Calculated properties

[r2SCAN+rVV10, for the best-conducting or the mean polarisation] Na2CaHg (P4mm, no. 99): lowest plasmon energy for the electric field along the most conductive direction or averaged over directions = 6.90 eV
[PBEsol, for the best-conducting or the mean polarisation] BaMg3In2 (P6/mmm, no. 191), wavelength: 250, thickness: 10: lowest plasmon energy for the electric field along the most conductive direction or averaged over directions = 9.66 eV
[PBE, for the best-conducting or the mean polarisation] Zr4PdZn (Cmmm, no. 65), wavelength: 633, thickness: 10: lowest plasmon energy for the electric field along the most conductive direction or averaged over directions = 13.92 eV
[r2SCAN, for the best-conducting or the mean polarisation] Sr2ThS3 (C2/m, no. 12): lowest plasmon energy for the electric field along the most conductive direction or averaged over directions = 1.92 eV
[r2SCAN, for the best-conducting or the mean polarisation] Pd3PtIn4 (Im-3m, no. 229) (remark: above a zero of ε1 at 3.94 eV that is too damped to count): lowest plasmon energy for the electric field along the most conductive direction or averaged over directions = 11.57 eV
[r2SCAN, for the best-conducting or the mean polarisation] Y2MgRu2 (I4/mmm, no. 139) (remark: above a zero of ε1 at 1.61 eV that is too damped to count): lowest plasmon energy for the electric field along the most conductive direction or averaged over directions = 11.17 eV
[r2SCAN, for the best-conducting or the mean polarisation] Hg3WF6 (P-31m, no. 162): lowest plasmon energy for the electric field along the most conductive direction or averaged over directions = 4.41 eV
[r2SCAN, for the best-conducting or the mean polarisation] In6PbTe2 (I4mm, no. 107): lowest plasmon energy for the electric field along the most conductive direction or averaged over directions = 12.27 eV
[r2SCAN, for the best-conducting or the mean polarisation] Mg2Hg (I41/amd, no. 141): lowest plasmon energy for the electric field along the most conductive direction or averaged over directions = 10.35 eV
[r2SCAN, for the best-conducting or the mean polarisation] LiCaGa (Pnma, no. 62) (remark: above a zero of ε1 at 0.48 eV that is too damped to count): lowest plasmon energy for the electric field along the most conductive direction or averaged over directions = 11.66 eV
[PBE, for the best-conducting or the mean polarisation] PdPb2 (Fm-3m, no. 225), wavelength: 633, thickness: 10: lowest plasmon energy for the electric field along the most conductive direction or averaged over directions = 11.50 eV
[r2SCAN+rVV10, for the best-conducting or the mean polarisation] Na2LiRhSn4 (P4/mmm, no. 123) (remark: above a zero of ε1 at 1.26 eV that is too damped to count): lowest plasmon energy for the electric field along the most conductive direction or averaged over directions = 13.77 eV
[r2SCAN, for the best-conducting or the mean polarisation] Sr2Pb3 (P4/mbm, no. 127): lowest plasmon energy for the electric field along the most conductive direction or averaged over directions = 10.55 eV
[PBEsol, for the best-conducting or the mean polarisation] CaCu3Zn2 (Cmmm), wavelength: 800, thickness: 10: lowest plasmon energy for the electric field along the most conductive direction or averaged over directions = 11.81 eV
[r2SCAN, for the best-conducting or the mean polarisation] Ba2PdAl7 (P4mm, no. 99) (remark: above a zero of ε1 at 1.13 eV that is too damped to count): lowest plasmon energy for the electric field along the most conductive direction or averaged over directions = 11.80 eV
[PBEsol, for the best-conducting or the mean polarisation] LiTi2O4 (Imm2, no. 44), wavelength: 633, thickness: 200: lowest plasmon energy for the electric field along the most conductive direction or averaged over directions = 2.04 eV
[r2SCAN, for the best-conducting or the mean polarisation] LiPtBi (F-43m, no. 216) (remark: above a zero of ε1 at 3.34 eV that is too damped to count): lowest plasmon energy for the electric field along the most conductive direction or averaged over directions = 14.38 eV
[PBEsol, for the best-conducting or the mean polarisation] Zr3ZnC (Pm-3m, no. 221), wavelength: 633, thickness: 10 (remark: above a zero of ε1 at 0.66 eV that is too damped to count): lowest plasmon energy for the electric field along the most conductive direction or averaged over directions = 15.64 eV
[r2SCAN, for the best-conducting or the mean polarisation] Li25Lu6Ir5 (P4/mmm) (remark: above a zero of ε1 at 3.47 eV that is too damped to count): lowest plasmon energy for the electric field along the most conductive direction or averaged over directions = 10.57 eV
[r2SCAN+rVV10, for the best-conducting or the mean polarisation] Tl2Te2Br (Amm2): lowest plasmon energy for the electric field along the most conductive direction or averaged over directions = 2.49 eV
[PBE, for the best-conducting or the mean polarisation] Mg2Cu3Zn (R-3m), wavelength: 633, thickness: 10: lowest plasmon energy for the electric field along the most conductive direction or averaged over directions = 11.58 eV
[r2SCAN+rVV10, for the best-conducting or the mean polarisation] CoTeSeBr2 (Pm, no. 6), wavelength: 1064, thickness: 10: lowest plasmon energy for the electric field along the most conductive direction or averaged over directions = 4.80 eV
[r2SCAN+rVV10, for the best-conducting or the mean polarisation] CaPtSi (Pnma, no. 62): lowest plasmon energy for the electric field along the most conductive direction or averaged over directions = 15.65 eV
[r2SCAN, for the best-conducting or the mean polarisation] TiSi2-type TiGe2 (remark: above a zero of ε1 at 1.10 eV that is too damped to count): lowest plasmon energy for the electric field along the most conductive direction or averaged over directions = 18.36 eV
[r2SCAN+rVV10, for the best-conducting or the mean polarisation] NiAs-type ZrTe (remark: above a zero of ε1 at 0.41 eV that is too damped to count): lowest plasmon energy for the electric field along the most conductive direction or averaged over directions = 18.11 eV
[r2SCAN, for the best-conducting or the mean polarisation] LuRuSi (Pnma, no. 62): lowest plasmon energy for the electric field along the most conductive direction or averaged over directions = 18.73 eV
[PBEsol, for the best-conducting or the mean polarisation] MgHgIn (P4mm, no. 99), wavelength: 250, thickness: 10: lowest plasmon energy for the electric field along the most conductive direction or averaged over directions = 9.86 eV
[r2SCAN+rVV10, for the best-conducting or the mean polarisation] LiTlC4 (Immm): lowest plasmon energy for the electric field along the most conductive direction or averaged over directions = 7.56 eV
[r2SCAN, for the best-conducting or the mean polarisation] LuSe2S (Cmcm, no. 63), wavelength: 633, thickness: 10: lowest plasmon energy for the electric field along the most conductive direction or averaged over directions = 3.63 eV
[r2SCAN, for the best-conducting or the mean polarisation] ScAl2 (P63/mmc, no. 194), wavelength: 231, thickness: 10: lowest plasmon energy for the electric field along the most conductive direction or averaged over directions = 15.17 eV
[r2SCAN, for the best-conducting or the mean polarisation] CaPdSn (F-43m): lowest plasmon energy for the electric field along the most conductive direction or averaged over directions = 11.78 eV
[r2SCAN, for the best-conducting or the mean polarisation] ZrSiSe (P4/nmm, no. 129) (remark: above a zero of ε1 at 1.48 eV that is too damped to count): lowest plasmon energy for the electric field along the most conductive direction or averaged over directions = 19.61 eV